First-principles data

Crystal  Space group  Case  Theory  Remark  Magnetic moment per atom [μB per atom]
Co3Zn  P-6m2  (11-20) surface, 6.3 Å film  HSE12s  doubtful: the cells may be in different spin or electronic states, so their differences needn't come from the stated change  1.52